Calculated properties

With HSE06//r2SCAN+rVV10, we obtain for initially bare monoclinic ZrO2(-111), after adsorbing 10.5 HF per nm² (1.33 nm² cell) (remark: a rebuilt layer, which a real surface needn't reach) a surface-modification-induced change in vacuum level relative to the electrostatic potential at the slab center of 0.27 eV.
With r2SCAN+rVV10, we obtain for B2H6 adsorbed on an isolated graphene sheet (intact molecule, surface coverage 0.77 nm^-2) (remark: not checked against measurements) an E_slab+ads − E_slab − E_ads,free of -0.24 eV.
Calculations on the gas-phase reaction GeHMe3 → GeMe3 + H with CCSD(T)//PBE0-D3(BJ) yield a bond dissociation enthalpy (BDE) at 298 K of 362.3 kJ mol⁻¹.
Calculations on an O atom (bonded to 1 In, 2 Ga and 1 Zn; 2.94 Å from the defect) at an O vacancy holding two H (charge +2; as one H on metal and a hydroxyl; the missing O was bonded to 3 In and 1 Ga; nearest metals In at 2.1 Å, In at 2.2 Å, Ga at 2.3 Å, In at 2.4 Å and Ga at 3.4 Å) in amorphous InGaZnO4 with r²SCAN (remark: such values missed their lab check; a learned potential made the glass; the sign means little, as η is near 1) yield a ¹⁷O quadrupolar coupling constant C_Q of -1.15 MHz and an asymmetry parameter of the nuclear quadrupole interaction of 0.92.
Calculations on a Si dangling bond (backed by three Si, a centre of the Pb family) (charge +1; 1.3 Å into the Si from the interface; nearest its centre are Si at 0.0 Å, Si at 2.3 Å and Si at 2.3 Å) in a stack of nitrided SiO2 layer on (110)-oriented Si with PBEsol on HSE06 geometries (remark: atoms' shifts narrowly missed their lab check; one small model of the interface) yield a defect-induced Si 2p core-level binding-energy shift without final-state effects, for an individual atom 0.0 Å from the defect centre of 1.11 eV, an average initial-state Si 2p BE shift due to the defect for the 2 atoms in the lower-valued of 2 groups 2.3 Å from its center of 0.48 eV, a defect-induced Si 2p core-level binding energy shift (initial-state approximation, single atom at 2.3 Å from the defect centre, higher-valued of 2 groups there) of 0.62 eV, a defect-induced O 1s core-level binding-energy shift without final-state effects, for an individual atom 3.2 Å from the defect centre of 0.39 eV, a defect-induced Si 2p core-level binding-energy shift without final-state effects, for an individual atom 3.3 Å from the defect centre of 0.54 eV and a defect-induced O 1s core-level binding-energy shift without final-state effects, for an individual atom 3.4 Å from the defect centre of 0.46 eV.
Calculations on substitutional Mn on Sc sites at the Al3Sc(111)/O-terminated α-quartz SiO2(0001) coincidence interface (solute coverage 1 atom per 0.87 nm², 3:4 coincidence cell, 30° rotation, SiO2 strained 1.7% and 1.7%) with r²SCAN (remark: this method missed its lab check; an idealized interface, with no sites tried inside the SiO2; the partner has distorted; a lower structure may exist; the conductor would break within itself first; the fracture surfaces are metastable; the bare oxygen-rich face may have a lower form) yield a free-surface minus interface segregation energy per solute atom (Rice-Wang, negative = embrittling), with the solute on the Al3Sc fracture surface of -0.57 eV and an areal change in work of separation caused by the solute (negative if embrittling), solute on the Al3Sc fracture surface of -0.11 J m-2.
With PBE0-D3(BJ)//ωB97X-D3(BJ), we obtain for the reaction SiClBrI(g) + e⁻ → SiClI(g) + Br⁻(g) (remark: not checked against measurements) a 0 K thermochemical threshold energy of -0.86 eV.
With ωB97X-D3(BJ), we obtain for the gas-phase insertion pathway from TaCl5 + SiH2 to Ta(SiH2Cl)Cl4 (remark: the bond is only partly broken in the product) a r(Ta···Cl) in the product (cleaved bond) of 2.75 Å, a Ta–Cl Mayer bond order in the product (broken bond) of 0.35, a d(Ta–Si) of the new bond in the product of 2.56 Å, a Mayer bond order between the newly bonded Ta and Si atoms in the product of 0.88, a d(Si–Cl) of the new bond in the product of 2.12 Å and a Mayer bond order between the newly bonded Si and Cl atoms in the product of 0.93.
Calculations on the O knock-on in Si2N2O (single 13.1 eV recoil event, 200-atom sinoite supercell with a > b > c at 0 K, struck atom 2-fold coordinated by Si, momentum along [0.31 -1 -0.4], at 80° to the direction of a bonded atom, initial line of flight passing 0.8 Å from the N atom 4.1 Å ahead) with r2SCAN molecular dynamics yield a time of maximum E_pot of 39.1 fs, a displacement of the primary knock-on atom from its lattice site at maximum potential energy of 2.47 Å, a N–N distance of closest approach in the simulation cell of 2.57 Å, a d_min(N–O) reached in the cell of 1.42 Å, a d_min(N–Si) reached in the cell of 1.66 Å and an O–O distance of closest approach in the simulation cell of 2.30 Å.
Calculations on ZrO2:Sc (Pca2₁, 6.25% cation-site substitution, 1.56% of O sites vacant for charge balance) (fully relaxed, single Zr30Sc2O63 SQS) with r2SCAN+rVV10 (remark: not checked against measurements) yield a mean optical dielectric constant of 5.00.
With optB86b-vdW on r2SCAN geometries, we obtain for Ag diffusing by the vacancy mechanism in CoSi2 [#225] (replacing silicon, with a silicon-site vacancy as its partner) (remark: not checked against measurements; a structure wasn't relaxed in its final electronic state; the host rearranges differently round the pair and the lone vacancy) a solute–vacancy binding enthalpy at 0 K (positive when the pair is bound) of 0.75 eV.
With rev-vdW-DF2, we obtain for dissociation of adsorbed SiHCl into adsorbed SiH and an adsorbed Cl atom on Ni-terminated δ-Ni2Si(100) (axes b < a < c) a r(Si···Cl) of the scissile bond in the transition structure of 2.79 Å, a magnitude of the TS imaginary frequency with the slab atoms held fixed of 82 cm^-1, a net Bader charge of the adsorbate at the transition state of 0.02 e and a change in forward activation energy on including zero-point energy of -0.02 eV.
With r2SCAN+rVV10, we obtain for imidazole adsorbed on Si(100)-(2×1), with one H on each dimer atom (intact molecule, surface coverage 0.85 nm^-2) a min. nonbonded d(H···H), adsorbate-surface of 2.05 Å.
Calculations on Ti(cyclo[CCHCHCHCHCH])(C6H6) adsorbed on Al-terminated Al3Ti(110) with rev-vdW-DF2 (remark: this method missed its lab check) yield a formation energy relative to Ti(s), CH4(g) and H2(g) of 11.59 eV.
With r2SCAN+SOC + Boltzmann transport with a constant mean free path, we obtain for Pd3Bi2S2 [#199] (crystal structure from r2SCAN) (remark: the same calculation in r2SCAN missed its lab check) a normal Hall coefficient at 295 K (low field, negative for n-type conduction) of 0.022 ×10⁻¹⁰ m³/C.
With rev-vdW-DF2, we obtain for TiBr* on Si-terminated TiSi2(021) (C49 phase, cell with a < c < b) a Bader charge on the adsorbate (net) of 0.65 e, an adsorbate-induced work function change, one adsorbate per 1.36 nm² of 0.25 eV and a highest harmonic wavenumber of the adsorbate of 351 cm^-1.
With r2SCAN+rVV10//rev-vdW-DF2, we obtain for atomic C adsorbed on Si-terminated HfSi(210) (axes b < c < a) (remark: the same calculation in rev-vdW-DF2 missed its lab check; the surface itself rearranges) a formation energy with CH4(g) and H2(g) as reference states of 2.59 eV.
With rev-vdW-DF2, we obtain for the surface step NbCl* + H* → Nb* + HCl* over Si-terminated NbSi2(10-12) a r(Nb···Cl) of the scissile bond in the transition structure of 4.26 Å, a TS Cl···H distance (bond formation) of 1.53 Å, a magnitude of the TS imaginary frequency with the slab atoms held fixed of 660 cm^-1, a net Bader charge of the adsorbate at the transition state of 0.33 e and a change in forward activation energy on including zero-point energy of -0.10 eV.
Calculations on wurtzite AlN alloyed with Mg and Ta at 25% and 12.5% of the cation sites, respectively ((0001) growth plane, +2% biaxial strain, one quasi-random Al30Mg12Ta6N48 simulation cell, free of domain walls) with LDA (remark: not checked against measurements) yield an elastic stiffness constant C11 of 283 GPa, an elastic stiffness constant C12 of 121 GPa, an elastic stiffness constant C13 of 121 GPa, an elastic stiffness constant C33 of 146 GPa and an elastic stiffness constant C44 of 103 GPa.
With r2SCAN-D4//ωB97X-D3(BJ), we obtain for the gas-phase ion-pair formation e⁻ + SbCl2(OMe) → SbCl(OMe)⁺ + Cl⁻ + e⁻ (remark: not checked against measurements) a 0 K thermochemical threshold energy of 7.60 eV.
Calculations on the reaction OH* + PhPO3H2 → C6H6O3P* + H2O (PhPO3H2 = phenylphosphonic acid) on amorphous SiO2 with 4.1 OH/nm² (1.45 nm² supercell) with r2SCAN+rVV10 (remark: this method missed its lab check on barriers; one patch of a glass that a learned potential made; the slab has a lower form) yield an activation energy Ea referenced to the adsorbed state of 0.82 eV and an ETS − E(separated reactants) of -0.86 eV.
With HISS, we obtain for a Mn interstitial in zinc-blende Si0.5Ge0.5 (ordered compound, not a random alloy, M_tot(q = +2) = 5 μB, M_tot(q = +1) = 4 μB) (remark: such values missed their lab check) an E_rel (q = +2, from the q = +1 geometry) of 0.11 eV, a Huang-Rhys parameter for charge state +2, from the relaxed geometry of charge state +1 of 5.1, a ħΩ (charge +2, +2/+1 configuration coordinate) of 22 meV, an E_rel (q = +1, from the q = +2 geometry) of 0.10 eV, a Huang-Rhys parameter for charge state +1, from the relaxed geometry of charge state +2 of 4.3 and a ħΩ (charge +1, +2/+1 configuration coordinate) of 22 meV.
Calculations on CsCl-type ScPd with r2SCAN+SOC + Boltzmann transport (remark: the same calculation in r2SCAN missed its lab check) yield an electron mean free path λ at 295 K, from the ρλ product and the phonon-limited resistivity of 7.51 nm and a current-weighted electron MFP at 295 K of 7.87 nm.
Calculations on a slab model of the monoclinic Hf0.5Zr0.5O2 (011) surface (P21/c, free-standing, 8 cation layers) (Hf and Zr ordered in alternating planes, 3 × (O → 2 F) per face per 38 Å² surface cell) with r2SCAN+rVV10 (remark: not checked against measurements) yield an effective coordination number (ECN) in cation layer 7, counting from the face with higher E_vac of 6.8 and an effective coordination number (ECN) in cation layer 8, counting from the face with higher E_vac of 5.9.